Relaxed structures from a DFT study of an In dangling bond (backed by two P and one O) near the interface of HfO2 on In-terminated InP(001)

They can include metastable forms and reference structures, such as a clean host or a free molecule. Learned potentials proposed many of the starting structures, and made any amorphous part.

A reaction's end (H4Hf40In48NO91P40, net moment 1 μB), relaxed in r2SCAN:
224
Lattice="11.8136 0 0 0 11.8136 0 -0.8021 0.7051 27.9106" pbc="T T T"
In 9.243 5.444 0.118
O 1.243 1.676 0.21
In 11.742 8.789 0.264
In 5.277 9.416 0.338
In 8.676 0.703 0.693
In 11.633 3.346 0.766
In 2.68 0.215 1.142
P 7.071 4.609 1.475
P 9.99 7.545 1.599
P 4.032 7.65 1.628
P 1.43 4.996 1.728
P 7.14 10.699 1.687
P 4.273 1.982 1.838
P 1.025 10.419 1.971
P 10.159 1.914 2.231
In 5.624 6.132 3.002
In 8.594 9.095 3.133
In 11.539 6.212 3.19
In 5.678 0.338 3.273
In 2.686 3.43 3.277
In 8.404 3.392 3.326
In 2.669 9.01 3.335
In 11.521 0.189 3.499
P 7.064 7.616 4.58
P 1.27 1.787 4.72
P 4.217 4.807 4.741
P 10.027 4.777 4.726
P 4.164 10.61 4.686
P 7.091 1.778 4.807
P 1.148 7.621 4.8
P 9.966 10.516 4.793
In 5.629 9.078 6.144
In 8.556 0.246 6.247
In 2.691 0.274 6.21
In 11.493 3.213 6.163
In 5.587 3.264 6.233
In 2.67 6.173 6.239
In 8.525 6.218 6.188
In 11.504 9.109 6.265
P 10.066 1.706 7.688
P 4.129 1.766 7.692
P 1.151 4.687 7.654
P 7.081 4.715 7.706
P 10.013 7.633 7.701
P 4.139 7.662 7.697
P 7.091 10.534 7.668
P 1.183 10.617 7.689
In 5.613 0.231 9.083
In 2.609 3.23 9.143
In 8.561 3.182 9.134
In 11.496 6.149 9.154
In 5.576 6.16 9.201
In 2.623 9.109 9.175
In 8.562 9.083 9.199
In 11.51 12.038 9.222
P 7.091 1.656 10.585
P 1.164 1.77 10.65
P 10.035 4.647 10.601
P 4.139 10.612 10.572
P 4.023 4.716 10.67
P 1.128 7.63 10.656
P 7.093 7.598 10.671
P 10.086 10.477 10.708
In 5.526 3.122 11.965
In 5.587 9.132 12.044
In 2.678 12.088 12.033
In -0.261 3.298 12.138
In 8.565 6.056 12.12
In 8.539 11.945 12.078
In 2.512 6.175 12.227
In -0.338 8.952 12.32
P 10.01 1.716 13.437
P 6.983 4.545 13.443
P 4.101 7.745 13.549
P 1.319 10.574 13.514
P 4.161 1.68 13.602
P 7.032 10.53 13.601
P 9.986 7.359 13.745
P 0.952 4.815 13.785
In 11.365 11.894 14.708
In 8.303 2.912 14.839
In 2.82 3.459 14.75
In 5.602 6.15 14.793
In 8.399 8.906 15
In 2.956 9.405 15.102
In 5.742 12.128 15.114
O 10.19 10.207 15.171
O 3.98 5.088 15.611
In 11.01 6.011 15.787
O 7.229 1.501 15.935
O 9.489 4.325 15.879
O 7.086 7.176 15.877
O 4.456 10.631 16.05
H 2.102 8.919 16.51
O -0.402 7.937 16.737
O 2.507 3.08 16.8
O -0.165 11.82 16.767
Hf 10.723 9.864 17.047
O 0.95 5.644 17.144
O 8.618 9.045 17.148
Hf 3.129 5.114 17.45
O 5.057 1.155 17.595
O 6.988 3.611 17.698
Hf 8.92 4.084 17.776
O 6.815 11.236 17.774
O 9.111 2.042 17.909
O 10.253 5.756 17.921
O 2.987 7.119 17.858
Hf 7.173 7.39 17.862
O -0.033 2.81 17.96
Hf 4.835 10.851 17.99
Hf 7.107 1.51 18.15
Hf 3.384 2.008 18.236
Hf 0.969 7.542 18.24
O 5.807 8.798 18.253
O 0.596 9.539 18.349
O 9.75 11.133 18.301
Hf 10.934 1.07 18.384
O 4.387 3.841 18.355
O 5.456 6.296 18.356
O 2.93 11.776 18.444
Hf 0.062 4.541 18.801
O 7.835 5.591 18.932
Hf 8.106 10.167 19.004
O 2.032 4.834 19.22
Hf 5.982 4.536 19.433
Hf 4.241 7.661 19.43
O 8.492 7.967 19.379
O 9.918 4.127 19.585
O 3.98 9.762 19.556
O 0.463 11.886 19.624
Hf 1.877 10.414 19.693
O 6.294 2.554 19.848
O -0.227 6.845 19.893
O 7.723 12.241 19.895
Hf 9.496 6.321 20.014
O 2.135 8.165 19.965
O 3.081 2.463 20.158
O 10.389 1.461 20.497
O 4.131 5.63 20.496
O 6.793 9.787 20.596
O 9.513 10.103 20.575
O 4.99 12.073 20.656
O 0.289 4.04 20.793
Hf 2.296 4.273 21.176
Hf 10.954 11.44 21.244
O 0.537 9.867 21.35
Hf 6.743 1.331 21.404
Hf 10.215 3.252 21.44
O 4.858 7.994 21.395
O 6.463 4.951 21.464
Hf 4.995 10.2 21.493
O 2.834 11.05 21.535
O 9.269 5.165 21.701
Hf 0.96 7.762 21.719
Hf 3.35 1.224 21.75
O 8.219 2.684 22.038
Hf 8.211 9.847 22.082
O 1.936 2.634 22.31
Hf 4.994 6.119 22.31
O 1.8 5.956 22.363
O 8.227 7.902 22.419
O 4.973 2.029 22.538
O 6.691 11.313 22.608
O 0.433 12.218 22.636
O 9.668 11.192 22.81
O -0.501 7.696 22.944
O 3.871 4.5 23.033
O 2.266 8.72 23.001
Hf 7.816 4.542 23.124
O -0.66 3.323 23.239
Hf 1.615 10.639 23.288
O 4.615 10.158 23.482
O 2.754 0.777 23.797
O 6.521 6.042 23.811
Hf 0.741 2.005 23.933
O 4.025 6.787 24.091
O 9.083 5.856 24.235
O 8.091 9.747 24.177
O 6.457 3.28 24.259
O -0.078 9.97 24.332
Hf 4.509 2.96 24.37
Hf 2.233 5.638 24.398
Hf 8.068 7.65 24.404
O 8.87 3.347 24.614
O 2.155 3.553 24.667
Hf 6.312 10.738 24.74
O 10.837 0.833 24.776
O 0.195 5.846 24.756
O 6.004 8.427 24.756
Hf 3.71 8.773 24.811
Hf 9.868 10.766 24.778
Hf -0.129 7.976 24.921
O 5.325 0.868 25.048
Hf 10.45 4.562 25.028
O 2.422 10.347 25.137
O 7.989 12.004 25.127
O 1.96 7.551 25.289
O 9.78 8.47 25.407
Hf 7.625 2.081 25.505
Hf 5.509 6.512 25.674
O -0.105 3.098 25.777
Hf 3.413 12.056 25.788
O 4.852 4.617 25.861
O 1.4 1.135 25.975
O 4.736 10.364 26.142
O 3.675 2.364 26.363
O 7.369 6.799 26.356
O 4.177 7.673 26.635
Hf -0.711 1.167 26.673
Hf 1.801 3.214 26.653
O 2.174 5.168 26.723
H 8.299 9.537 26.704
N 7.33 9.843 26.777
O 10.44 11.045 26.831
O 9.217 1.823 26.971
O 9.979 4.962 26.967
H 6.824 8.982 26.977
O 0.252 8.206 27.066
O 6.651 2.466 27.258
In 2.052 7.147 27.507
H 7.281 10.43 27.606
In 4.988 3.617 27.777
O 3.148 11.681 27.79

A reaction's end (H4Hf40In48NO91P40, net moment 1 μB), relaxed in r2SCAN:
224
Lattice="11.8136 0 0 0 11.8136 0 -0.8021 0.7051 27.9106" pbc="T T T"
O 1.42 1.501 0.242
In 9.1 5.647 0.163
In 11.702 8.846 0.232
In 5.077 9.168 0.203
In 8.311 11.332 0.19
In 11.539 3.129 0.443
In 2.758 0.118 1.199
H 9.422 0.958 1.362
P 7.155 4.488 1.49
P 1.297 4.793 1.576
P 10.035 7.523 1.632
P 3.92 7.478 1.672
P 4.354 1.906 1.87
P 6.725 10.317 1.877
P 1.052 10.335 2.005
P 10.191 1.854 2.182
In 5.62 6.029 2.988
In 2.616 3.321 3.182
In 11.556 6.05 3.159
In 8.459 8.943 3.16
In 8.425 3.228 3.343
In 5.601 0.212 3.366
In 2.628 8.887 3.379
In 11.514 0.119 3.468
P 7.022 7.452 4.643
P 1.257 1.696 4.717
P 4.171 4.681 4.671
P 10.019 4.662 4.724
P 9.925 10.413 4.715
P 7.078 1.66 4.824
P 1.104 7.476 4.803
P 4.079 10.497 4.766
In 11.495 3.121 6.166
In 5.551 3.168 6.204
In 2.673 6.065 6.221
In 8.515 6.077 6.215
In 5.597 8.98 6.165
In 11.448 9.007 6.221
In 8.558 11.942 6.239
In 2.628 0.181 6.25
P 10.054 1.612 7.679
P 4.103 1.684 7.688
P 1.151 4.599 7.654
P 7.04 4.601 7.71
P 9.986 7.543 7.696
P 4.112 7.56 7.705
P 7.079 10.443 7.668
P 1.115 10.509 7.686
In 8.546 3.089 9.129
In 11.497 6.08 9.142
In 5.604 11.975 9.071
In 2.606 3.154 9.154
In 5.565 6.078 9.209
In 2.595 9.028 9.165
In 8.55 9.003 9.204
In 11.487 11.957 9.231
P 7.072 1.584 10.588
P 1.151 1.696 10.647
P 10.023 4.581 10.58
P 4.12 10.542 10.551
P 4.011 4.649 10.681
P 7.078 7.529 10.674
P 1.113 7.561 10.66
P 10.064 10.408 10.718
In 5.526 3.069 11.974
In 5.578 9.083 12.037
In 2.679 12.029 12.028
In -0.261 3.249 12.124
In 8.571 5.999 12.115
In 8.529 11.892 12.084
In 2.509 6.121 12.235
In -0.34 8.9 12.322
P 9.997 1.685 13.423
P 6.987 4.502 13.444
P 1.317 10.523 13.513
P 4.152 1.636 13.603
P 4.099 7.702 13.55
P 7.018 10.488 13.6
P 9.978 7.321 13.745
P 0.942 4.767 13.783
In 11.366 11.872 14.681
In 2.82 3.428 14.751
In 5.621 6.122 14.792
In 8.323 2.896 14.857
In 8.404 8.885 15.003
In 2.974 9.379 15.101
In 5.762 12.12 15.108
O 10.183 10.196 15.162
O 3.986 5.065 15.596
In 11.008 6.006 15.793
O 7.242 1.489 15.942
O 9.49 4.322 15.891
O 7.092 7.158 15.888
O 4.473 10.616 16.037
H 2.122 8.906 16.517
O -0.4 7.947 16.728
O -0.18 11.84 16.742
O 2.51 3.077 16.807
Hf 10.723 9.874 17.042
O 0.956 5.662 17.134
O 8.626 9.054 17.152
Hf 3.135 5.115 17.435
O 5.08 1.159 17.583
O 7.003 3.62 17.71
Hf 8.935 4.087 17.797
O 6.832 11.244 17.791
O 9.113 2.046 17.912
O -0.07 2.86 17.931
O 10.254 5.768 17.923
O 3.012 7.116 17.853
Hf 7.183 7.394 17.873
Hf 4.853 10.855 17.971
Hf 7.115 1.519 18.169
Hf 3.414 2.019 18.235
Hf 0.992 7.567 18.213
O 5.813 8.805 18.246
O 4.409 3.863 18.343
O 0.604 9.562 18.325
O 9.774 11.142 18.321
Hf 10.943 1.101 18.36
O 5.474 6.314 18.397
O 2.949 11.789 18.412
Hf 0.071 4.571 18.808
O 7.848 5.599 18.948
Hf 8.124 10.175 19.015
O 2.048 4.843 19.203
Hf 4.253 7.685 19.433
O 8.502 7.979 19.386
Hf 5.993 4.553 19.459
O 3.997 9.784 19.544
O 9.93 4.162 19.62
O 0.472 11.921 19.587
Hf 1.886 10.452 19.665
O 6.308 2.576 19.862
O -0.202 6.86 19.868
O 2.148 8.193 19.941
O 7.752 12.265 19.911
Hf 9.52 6.34 20.009
O 3.109 2.479 20.149
O 10.417 1.524 20.492
O 4.142 5.59 20.539
O 6.798 9.809 20.594
O 9.518 10.103 20.591
O 5.022 12.118 20.663
O 0.32 4.066 20.795
Hf 2.328 4.311 21.16
Hf 10.946 11.481 21.2
O 0.548 9.906 21.317
Hf 6.797 1.383 21.432
O 4.846 7.999 21.393
Hf 10.254 3.301 21.49
O 6.493 5.01 21.492
Hf 5.001 10.236 21.47
O 2.846 11.104 21.478
O 9.325 5.239 21.739
Hf 0.98 7.792 21.697
Hf 3.425 1.268 21.753
O 8.255 2.76 22.031
Hf 8.202 9.911 22.096
O 2.011 2.684 22.303
O 1.838 5.989 22.349
Hf 4.999 6.138 22.352
O 5.044 2.102 22.549
O 8.169 7.983 22.48
O 6.694 11.37 22.599
O 0.423 12.275 22.57
O 9.659 11.291 22.777
O -0.488 7.752 22.915
O 2.272 8.753 22.969
Hf 7.86 4.649 23.141
O 3.931 4.524 23.152
Hf 1.62 10.693 23.21
O -0.573 3.419 23.293
O 4.599 10.198 23.44
O 2.72 0.749 23.724
Hf 0.791 2.038 23.859
O 6.505 6.07 23.866
O 4.018 6.82 24.146
O 8.087 9.878 24.195
O 9.07 6.003 24.294
O -0.094 10.072 24.269
Hf 4.687 2.991 24.433
O 6.608 3.274 24.358
Hf 2.211 5.684 24.41
O 9.004 3.491 24.516
Hf 8.03 7.789 24.47
O 2.038 3.623 24.691
O 5.985 8.499 24.744
Hf 6.275 10.844 24.74
Hf 9.873 10.881 24.741
O 10.854 0.974 24.76
O 0.179 5.959 24.774
Hf 3.697 8.837 24.776
Hf -0.126 8.095 24.884
O 5.198 0.856 24.957
Hf 10.433 4.739 25.121
O 2.366 10.385 25.086
O 8.05 12.182 25.095
O 1.947 7.627 25.291
O 9.79 8.603 25.396
Hf 7.936 2.22 25.638
Hf 5.476 6.566 25.714
Hf 3.36 12.084 25.736
O 1.376 1.303 25.835
O 5.036 4.617 25.995
O 4.661 10.396 26.076
O -0.164 3.426 26.172
O 3.701 2.393 26.356
O 7.308 6.961 26.394
O 2.296 5.248 26.649
Hf -0.613 1.209 26.668
Hf 1.846 3.293 26.683
O 4.172 7.804 26.678
H 8.186 9.949 26.654
N 7.239 10.308 26.754
O 10.464 11.132 26.809
O 9.488 2.165 26.994
O 9.702 5.167 27.048
O 0.204 8.246 27.05
O 6.685 2.122 27.24
H 6.764 9.541 27.223
In 1.965 7.148 27.503
O 3.049 11.58 27.713
In 5.152 3.42 27.801

A reaction's end (H4Hf40In48NO91P40, net moment 1 μB), relaxed in r2SCAN:
224
Lattice="11.8136 0 0 0 11.8136 0 -0.8021 0.7051 27.9106" pbc="T T T"
In 9.242 5.445 0.118
O 1.244 1.675 0.21
In 11.742 8.789 0.264
In 5.275 9.416 0.338
In 8.675 0.702 0.693
In 11.632 3.346 0.764
In 2.68 0.215 1.142
P 7.072 4.608 1.476
P 9.991 7.545 1.6
P 4.031 7.649 1.628
P 1.429 4.995 1.728
P 7.139 10.699 1.688
P 4.273 1.982 1.839
P 1.025 10.419 1.972
P 10.158 1.914 2.23
In 5.624 6.131 3.002
In 8.594 9.095 3.134
In 11.539 6.212 3.19
In 5.678 0.338 3.275
In 2.686 3.43 3.277
In 8.405 3.391 3.328
In 2.669 9.009 3.336
In 11.52 0.189 3.499
P 7.064 7.615 4.58
P 1.27 1.787 4.72
P 4.217 4.806 4.742
P 10.028 4.777 4.726
P 4.164 10.609 4.687
P 7.091 1.777 4.808
P 1.148 7.62 4.801
P 9.966 10.515 4.794
In 5.629 9.077 6.144
In 8.556 0.245 6.248
In 2.691 0.274 6.21
In 11.493 3.213 6.163
In 5.587 3.264 6.234
In 2.67 6.173 6.239
In 8.525 6.218 6.188
In 11.504 9.108 6.266
P 10.066 1.706 7.688
P 4.129 1.766 7.692
P 1.151 4.686 7.654
P 7.082 4.714 7.707
P 10.014 7.632 7.701
P 4.139 7.662 7.698
P 7.092 10.533 7.668
P 1.183 10.617 7.689
In 5.613 0.231 9.083
In 2.61 3.229 9.144
In 8.561 3.182 9.135
In 11.496 6.148 9.155
In 5.576 6.16 9.201
In 2.623 9.108 9.176
In 8.562 9.082 9.2
In 11.51 12.038 9.222
P 7.091 1.655 10.585
P 1.165 1.77 10.65
P 10.035 4.646 10.601
P 4.139 10.611 10.572
P 4.023 4.715 10.67
P 1.128 7.63 10.656
P 7.093 7.598 10.671
P 10.086 10.476 10.708
In 5.526 3.122 11.965
In 5.588 9.132 12.044
In 2.679 12.088 12.033
In -0.26 3.298 12.138
In 8.566 6.055 12.12
In 8.54 11.945 12.079
In 2.512 6.175 12.228
In -0.338 8.952 12.32
P 10.011 1.716 13.437
P 6.984 4.545 13.443
P 4.101 7.745 13.549
P 1.319 10.574 13.514
P 4.162 1.68 13.602
P 7.033 10.53 13.601
P 9.986 7.359 13.745
P 0.952 4.815 13.786
In 2.82 3.459 14.75
In 11.365 11.894 14.708
In 8.304 2.912 14.839
In 5.603 6.15 14.794
In 8.399 8.906 15
In 2.957 9.405 15.101
In 5.743 12.128 15.114
O 10.19 10.207 15.171
O 3.981 5.088 15.611
In 11.01 6.011 15.787
O 7.229 1.502 15.935
O 9.489 4.325 15.879
O 7.087 7.176 15.877
O 4.457 10.631 16.049
H 2.104 8.919 16.509
O -0.401 7.937 16.737
O 2.507 3.08 16.799
O -0.165 11.82 16.767
Hf 10.723 9.864 17.047
O 0.95 5.644 17.144
O 8.618 9.045 17.148
Hf 3.128 5.114 17.449
O 5.057 1.155 17.594
O 6.987 3.611 17.699
Hf 8.92 4.084 17.776
O 6.815 11.237 17.774
O 9.111 2.042 17.909
O 10.252 5.756 17.922
O 2.987 7.118 17.858
Hf 7.173 7.39 17.862
O -0.033 2.81 17.96
Hf 4.835 10.851 17.989
Hf 7.107 1.51 18.15
Hf 3.384 2.008 18.236
Hf 0.968 7.542 18.24
O 5.807 8.799 18.252
O 0.596 9.539 18.349
O 9.75 11.133 18.301
Hf 10.934 1.071 18.384
O 4.387 3.841 18.354
O 5.456 6.297 18.357
O 2.93 11.776 18.444
Hf 0.062 4.541 18.801
O 7.835 5.591 18.933
Hf 8.106 10.167 19.004
O 2.032 4.834 19.22
Hf 5.982 4.536 19.433
Hf 4.241 7.661 19.429
O 8.492 7.967 19.379
O 9.918 4.127 19.585
O 3.98 9.762 19.556
O 0.463 11.886 19.624
Hf 1.876 10.414 19.693
O 6.293 2.554 19.848
O -0.227 6.845 19.892
O 7.723 12.241 19.895
Hf 9.496 6.322 20.014
O 2.135 8.165 19.965
O 3.08 2.463 20.158
O 10.389 1.461 20.497
O 4.131 5.629 20.496
O 6.792 9.787 20.596
O 9.513 10.103 20.575
O 4.99 12.073 20.656
O 0.289 4.04 20.793
Hf 2.296 4.273 21.176
Hf 10.954 11.44 21.244
O 0.536 9.867 21.35
Hf 6.742 1.332 21.404
Hf 10.215 3.252 21.44
O 4.857 7.994 21.394
O 6.463 4.951 21.465
Hf 4.994 10.201 21.492
O 2.833 11.05 21.534
Hf 3.35 1.224 21.75
O 9.269 5.166 21.701
Hf 0.961 7.763 21.719
O 8.219 2.684 22.038
Hf 8.211 9.847 22.081
O 1.936 2.635 22.31
Hf 4.993 6.119 22.31
O 1.8 5.956 22.363
O 8.226 7.902 22.419
O 4.973 2.029 22.538
O 6.691 11.314 22.608
O 0.433 12.218 22.636
O 9.667 11.192 22.81
O -0.501 7.696 22.944
O 3.871 4.501 23.035
O 2.266 8.72 23.001
Hf 7.816 4.543 23.124
O -0.66 3.324 23.239
Hf 1.615 10.64 23.287
O 4.615 10.157 23.482
O 2.753 0.776 23.797
O 6.521 6.042 23.811
Hf 0.741 2.005 23.933
O 4.025 6.787 24.091
O 9.082 5.856 24.236
O 8.091 9.747 24.177
O 6.457 3.279 24.259
O -0.078 9.971 24.332
Hf 4.509 2.96 24.37
Hf 2.233 5.638 24.398
Hf 8.068 7.651 24.404
O 8.87 3.348 24.614
O 2.155 3.553 24.667
Hf 6.311 10.739 24.739
O 10.836 0.834 24.776
O 0.195 5.847 24.755
O 6.004 8.427 24.756
Hf 3.709 8.773 24.811
Hf 9.867 10.766 24.778
Hf -0.129 7.977 24.92
O 5.323 0.868 25.047
Hf 10.451 4.563 25.027
O 2.422 10.347 25.137
O 7.988 12.004 25.127
O 1.959 7.552 25.289
O 9.78 8.47 25.406
Hf 7.626 2.081 25.505
Hf 5.509 6.512 25.674
O -0.106 3.099 25.778
Hf 3.412 12.056 25.788
O 4.852 4.617 25.861
O 1.4 1.135 25.973
O 4.736 10.364 26.142
O 3.675 2.363 26.364
O 7.368 6.8 26.357
O 4.177 7.673 26.634
Hf -0.711 1.167 26.673
Hf 1.8 3.215 26.653
O 2.174 5.169 26.722
H 8.299 9.538 26.709
N 7.329 9.841 26.778
O 10.44 11.046 26.831
O 9.217 1.824 26.972
O 9.978 4.963 26.966
H 6.824 8.979 26.973
O 0.251 8.206 27.066
O 6.651 2.465 27.258
In 2.052 7.147 27.507
H 7.276 10.427 27.608
In 4.988 3.616 27.777
O 3.146 11.681 27.79

A reaction's end (H4Hf40In48NO91P40, net moment 1 μB), relaxed in r2SCAN:
224
Lattice="11.8136 0 0 0 11.8136 0 -0.8021 0.7051 27.9106" pbc="T T T"
In 8.883 0.169 0.173
O 1.288 1.652 0.205
In 9.245 5.411 0.156
In 11.674 8.792 0.229
In 5.075 9.088 0.177
In 11.439 3.151 0.738
In 2.697 0.127 1.122
H 7.095 11.372 1.249
P 7.058 4.523 1.474
P 9.952 7.52 1.59
P 1.267 4.805 1.692
P 3.877 7.474 1.698
P 4.273 1.889 1.861
P 9.932 1.509 2.019
P 1.009 10.349 1.958
P 6.599 10.273 2.001
In 5.538 5.982 3.013
In 8.331 3.121 3.215
In 2.591 3.3 3.244
In 11.448 6.075 3.169
In 8.527 8.966 3.186
In 2.541 8.888 3.366
In 5.4 0.212 3.471
In 11.442 11.888 3.459
P 9.915 4.578 4.639
P 6.973 7.479 4.596
P 1.162 1.676 4.707
P 4.117 4.673 4.736
P 6.999 1.639 4.816
P 1.03 7.48 4.811
P 3.956 10.449 4.835
P 9.903 10.414 4.8
In 11.41 3.117 6.149
In 8.447 6.041 6.148
In 5.511 3.157 6.234
In 2.596 6.066 6.237
In 5.553 8.954 6.179
In 2.518 0.179 6.279
In 11.411 8.986 6.278
In 8.49 11.954 6.258
P 1.075 4.584 7.648
P 9.993 1.617 7.693
P 4.038 1.669 7.689
P 7 4.605 7.714
P 4.058 7.548 7.717
P 9.916 7.49 7.677
P 7.024 10.433 7.674
P 1.055 10.5 7.738
In 8.501 3.1 9.143
In 2.551 3.154 9.149
In 11.438 6.065 9.147
In 5.548 11.967 9.075
In 5.519 6.072 9.216
In 2.562 9.025 9.187
In 8.505 8.979 9.188
In 11.424 11.964 9.252
P 7.023 1.583 10.584
P 9.982 4.575 10.602
P 4.083 10.54 10.569
P 1.109 1.697 10.656
P 3.963 4.64 10.682
P 1.068 7.549 10.657
P 7.037 7.522 10.678
P 10.011 10.391 10.713
In 5.486 3.068 11.978
In 5.553 9.085 12.044
In 2.644 12.036 12.036
In -0.295 3.248 12.137
In 8.54 6.007 12.124
In 8.485 11.886 12.074
In 2.474 6.125 12.236
In 11.443 8.902 12.317
P 9.967 1.67 13.413
P 6.957 4.502 13.441
P 1.293 10.519 13.514
P 4.119 1.638 13.615
P 4.068 7.705 13.551
P 6.988 10.493 13.608
P 9.958 7.328 13.746
P 0.919 4.765 13.792
In 11.346 11.872 14.681
In 8.305 2.898 14.841
In 2.804 3.44 14.767
In 5.61 6.139 14.783
In 8.393 8.9 15
In 2.962 9.39 15.107
In 5.74 12.13 15.118
O 10.172 10.197 15.171
O 3.985 5.072 15.591
In 11.04 6.013 15.771
O 7.239 1.486 15.937
O 9.5 4.316 15.858
O 7.08 7.184 15.871
O 4.466 10.613 16.056
H 2.103 8.919 16.518
O -0.38 7.951 16.725
O -0.171 11.828 16.74
O 2.529 3.097 16.822
Hf 10.732 9.869 17.045
O 0.998 5.673 17.123
O 8.629 9.047 17.153
Hf 3.18 5.145 17.445
O 5.09 1.164 17.581
O 7.024 3.622 17.694
Hf 8.959 4.084 17.761
O 3.039 7.15 17.848
O 6.844 11.247 17.801
O 9.131 2.041 17.897
O -0.035 2.837 17.926
O 10.295 5.757 17.885
Hf 7.204 7.411 17.855
Hf 4.864 10.864 17.986
Hf 7.129 1.523 18.161
Hf 3.428 2.033 18.24
Hf 1.016 7.574 18.21
O 5.481 6.316 18.349
O 5.843 8.814 18.276
O 0.621 9.566 18.337
O 9.783 11.133 18.323
Hf 10.957 1.087 18.36
O 4.432 3.868 18.351
O 2.964 11.802 18.436
Hf 0.11 4.561 18.777
O 7.878 5.614 18.895
Hf 8.133 10.177 19.037
O 2.078 4.871 19.201
Hf 6.027 4.574 19.427
Hf 4.276 7.69 19.437
O 8.525 7.986 19.39
O 9.959 4.159 19.576
O 4.014 9.795 19.556
O 0.492 11.916 19.595
Hf 1.908 10.447 19.679
O 6.311 2.595 19.848
O -0.179 6.869 19.852
O 2.171 8.198 19.95
O 7.753 12.285 19.913
Hf 9.562 6.345 19.961
O 3.103 2.497 20.151
O 10.427 1.505 20.486
O 4.168 5.664 20.511
O 6.825 9.823 20.625
O 9.52 10.132 20.608
O 5.029 12.128 20.667
O 0.343 4.074 20.768
Hf 2.346 4.334 21.16
Hf 10.989 11.479 21.22
O 0.578 9.91 21.335
Hf 6.789 1.406 21.418
Hf 10.258 3.294 21.438
O 6.526 5.065 21.45
O 4.874 8.04 21.405
Hf 5.028 10.252 21.493
O 2.879 11.09 21.519
Hf 3.401 1.273 21.748
O 9.353 5.262 21.685
Hf 1.016 7.806 21.712
O 8.26 2.782 21.993
Hf 8.224 9.929 22.138
O 2.024 2.714 22.322
Hf 5.044 6.185 22.334
O 1.855 6.006 22.363
O 5.009 2.109 22.538
O 8.2 8.014 22.533
O 6.721 11.395 22.615
O 0.488 12.285 22.575
O 9.729 11.226 22.808
O -0.456 7.752 22.925
O 2.307 8.767 22.996
O 3.933 4.583 23.065
Hf 7.889 4.707 23.093
O -0.565 3.386 23.211
Hf 1.653 10.703 23.258
O 4.694 10.193 23.484
O 2.771 0.791 23.774
O 6.555 6.125 23.848
Hf 0.818 2.073 23.904
O 4.081 6.856 24.144
O 6.524 3.387 24.214
O 9.154 5.993 24.265
O 8.103 9.881 24.289
O -0.026 10.033 24.319
Hf 4.575 3.041 24.385
Hf 2.298 5.691 24.41
O 8.974 3.493 24.464
Hf 8.098 7.771 24.518
O 10.969 0.867 24.728
O 2.267 3.591 24.694
O 0.263 5.913 24.744
Hf 3.766 8.85 24.803
Hf 9.934 10.836 24.764
Hf 6.349 10.928 24.776
Hf -0.078 8.042 24.892
O 6.072 8.497 24.878
O 8.082 12.238 24.906
O 5.302 0.943 24.995
Hf 10.517 4.657 25.027
O 2.453 10.395 25.115
O 2.003 7.614 25.317
Hf 7.759 2.257 25.407
O 9.849 8.598 25.413
Hf 5.552 6.589 25.738
O -0.015 3.179 25.76
Hf 3.432 12.097 25.789
O 4.946 4.655 25.9
O 1.476 1.202 25.965
O 4.765 10.427 26.108
O 3.733 2.395 26.429
O 7.416 6.799 26.397
Hf -0.588 1.219 26.621
Hf 1.856 3.265 26.684
O 2.229 5.221 26.698
O 4.218 7.823 26.711
O 9.393 2.02 26.807
H 8.295 10.361 26.924
O 10.435 11.15 26.852
O 9.974 4.977 26.953
O 0.213 8.216 27.058
N 7.429 10.88 27.062
O 6.756 2.328 27.193
In 1.955 7.124 27.533
In 5.126 3.506 27.774
H 6.944 10.312 27.753
O 3.109 11.555 27.752
